Computed values

gas-phase reaction Ti(NEtMe)(OMe)3 → Ti(NHMe)(OMe)3 + C2H4 by PBE0-D3(BJ) (remark: not checked against measurements) => HTS − H_reactants at 298 K, single step 270.6 kJ mol⁻¹, entropy of activation at 298 K and 1 bar (one step) -2 J/(mol K)
gas-phase reaction SbH3 + NH3 → SbH2(NH2) + H2 by ωB97M(2)//PBE0-D3(BJ) (remark: not checked against measurements; the barrier from the reactants' complex may be much higher) => enthalpy of activation at 298 K (one step, relative to separated reactants) 189.9 kJ mol⁻¹
gas-phase reaction SiH3OCH(CH2N(CH3)2)(CH3) → CH3N(CH3)CH2C(CH3)O + SiH4 by CCSD(T)//PBE0-D3(BJ) (remark: the same calculation in ωB97M-V missed its lab check on main-group barriers) => transition-state enthalpy relative to reactants at 298 K, one step 259.1 kJ mol⁻¹
gas-phase reaction SiH3N(CH3)2 → HN(CH3)2 + SiH2 by ωB97M-V//PBE0-D3(BJ) (remark: this method missed its lab check on main-group barriers) => transition-state enthalpy relative to reactants at 298 K, one step 275.9 kJ mol⁻¹
gas-phase reaction Al(iPr-amd)I2 → Al(CH3)I2 + CH3CH(CH3)NC(CH3)NCHCH3, iPr-amd: N,N'-diisopropylacetamidinate by ωB97M-V//PBE0-D3(BJ) (remark: this method missed its lab check on main-group barriers; the saddle lies below the separated products; a bond opens before this saddle, over an unknown barrier) => transition-state enthalpy relative to reactants at 298 K, one step 261.7 kJ mol⁻¹
gas-phase reaction AlHMe2 + HF → AlHMeF + CH4 by ωB97M-V//PBE0-D3(BJ) (remark: not checked against measurements; the reactants first form a complex; the barrier from the reactants' complex may be much higher) => enthalpy of activation at 298 K (one step, relative to separated reactants) -26.3 kJ mol⁻¹, Gibbs free energy of activation at 298 K and 1 bar (one step, relative to separated reactants) 15 kJ mol⁻¹, Gibbs free energy of activation at 500 K and 1 bar (one step, relative to separated reactants) 44 kJ mol⁻¹, Gibbs free energy of activation at 700 K and 1 bar (one step, relative to separated reactants) 72 kJ mol⁻¹
the gas-phase reaction BH2(NHtBu) → BH2(NH2) + Me2C=CH2 by r2SCAN-D4//PBE0-D3(BJ) (remark: not checked against measurements) => HTS − H_reactants at 298 K, single step 306.9 kJ mol⁻¹
gas-phase reaction SnMe3(NHMe) → SnHMe3 + HN=CH2 by ωB97M(2)//PBE0-D3(BJ) (remark: not checked against measurements) => HTS − H_reactants at 298 K, single step 259.7 kJ mol⁻¹
gas-phase reaction InMe2Cl + H2O → InMeCl(OH) + CH4 by CCSD(T)//PBE0-D3(BJ) (remark: not checked against measurements; the barrier from the reactants' complex may be much higher) => enthalpy of activation at 298 K (one step, relative to separated reactants) 63.7 kJ mol⁻¹
gas-phase reaction Se(NEt2)2 + NH3 → Se(NH2)(NEt2) + HNEt2 by PBE0-D3(BJ)//ωB97M-V (remark: not checked against measurements; the barrier from the reactants' complex may be much higher) => enthalpy of activation at 298 K (one step, relative to separated reactants) 122.4 kJ mol⁻¹
the gas-phase reaction Rh(EtCp)(cod) → Rh(CH3)(cod) + cyclo[C(CH2)CHCHCHCH], cod: 1,5-cyclooctadiene by ωB97M(2)//PBE0-D3(BJ) (remark: the same calculation in ωB97M-V missed its lab check on main-group barriers; the saddle lies below the separated products; a bond opens before this saddle, over an unknown barrier) => transition-state enthalpy relative to reactants at 298 K, one step 288.8 kJ mol⁻¹
gas-phase reaction Si(nPr)Cl3 + HF → Si(nPr)FCl2 + HCl by r2SCAN-D4//PBE0-D3(BJ) (remark: not checked against measurements; the barrier from the reactants' complex may be much higher) => enthalpy of activation at 298 K (one step, relative to separated reactants) 100.7 kJ mol⁻¹
gas-phase reaction SiBr2I2 → SiBr2 + I2 by PBE0-D3(BJ) (remark: the same calculation in ωB97M-V missed its lab check on main-group barriers) => transition-state enthalpy relative to reactants at 298 K, one step 289.3 kJ mol⁻¹, activation entropy at 298 K and 1 bar (one step) 10 J/(mol K)
gas-phase reaction AsH2(tBu) → AsH + isobutane by PBE0-D3(BJ) (remark: not checked against measurements; the products need a change of spin) => HTS − H_reactants at 298 K, single step 198.0 kJ mol⁻¹, entropy of activation at 298 K and 1 bar (one step) 5 J/(mol K)
gas-phase reaction Sn(OtBu)2 → Sn(OH)(OtBu) + Me2C=CH2 by CCSD(T)//PBE0-D3(BJ) (remark: not checked against measurements) => HTS − H_reactants at 298 K, single step 245.5 kJ mol⁻¹
reaction of MoO2F2 with Si2H6 to form MoO2(SiH3)F and SiH3F in the gas phase by r2SCAN-D4//ωB97X-D3(BJ) (remark: not checked against measurements) => enthalpy of activation at 298 K (singlet pathway, from separated reactants) 118.6 kJ mol⁻¹
gas-phase reaction Hf(N(CH3)2)3Cp + SiH3NHSiH3 → Hf(N(SiH3)2)(N(CH3)2)2Cp + HN(CH3)2, second reactant: a molecular model of an imide bridge; surface modeled: silicon nitride by PBE0-D3(BJ)//ωB97X-D3(BJ) (remark: not checked against measurements) => enthalpy of activation at 298 K (singlet pathway, from separated reactants) 5.3 kJ mol⁻¹
the gas-phase ligand exchange WOCl4 + SiH2I2 → WOCl3I + SiH2ClI by ωB97M-V//ωB97X-D3(BJ) (remark: not checked against measurements) => enthalpy of activation at 298 K (singlet pathway, from separated reactants) 75.8 kJ mol⁻¹
gas-phase reaction SbH2(NHtBu) → SbH + tBuNH2 by r2SCAN-D4//PBE0-D3(BJ) (remark: not checked against measurements; the products need a change of spin) => HTS − H_reactants at 298 K, single step 159.7 kJ mol⁻¹
gas-phase reaction Si(NMe2)3(StBu) → Si(NMe2)3(SH) + Me2C=CH2 by CCSD(T)//PBE0-D3(BJ) (remark: not checked against measurements) => HTS − H_reactants at 298 K, single step 234.0 kJ mol⁻¹
gas-phase reaction SiF3(NEt2) → SiHF3 + EtN=CHMe by PBE0-D3(BJ) (remark: not checked against measurements) => HTS − H_reactants at 298 K, single step 285.1 kJ mol⁻¹, entropy of activation at 298 K and 1 bar (one step) -8 J/(mol K)
gas-phase reaction Ir(MeCp)(CO)2 + NH3 → Ir(NH2)(CO)2 + MeCpH by ωB97M(2)//PBE0-D3(BJ) (remark: not checked against measurements; the saddle lies below the separated products; the barrier from the reactants' complex may be much higher) => enthalpy of activation at 298 K (one step, relative to separated reactants) 126.9 kJ mol⁻¹
the gas-phase reaction Hacac → CH3C(O)CHCCH2 + H2O, Hacac: acetylacetone (enol) by rev-vdW-DF2//PBE0-D3(BJ) (remark: the same calculation in ωB97M-V missed its lab check on main-group barriers) => transition-state enthalpy relative to reactants at 298 K, one step 351.3 kJ mol⁻¹
gas-phase reaction Nb(NtBu)(OiPr)3 → Nb(NtBu)(OH)(OiPr)2 + propene by ωB97M-V//PBE0-D3(BJ) (remark: not checked against measurements) => HTS − H_reactants at 298 K, single step 262.2 kJ mol⁻¹, single-step barrier height in Gibbs free energy at 298 K and 1 bar 257 kJ mol⁻¹, single-step barrier height in Gibbs free energy at 500 K and 1 bar 253 kJ mol⁻¹, single-step barrier height in Gibbs free energy at 700 K and 1 bar 250 kJ mol⁻¹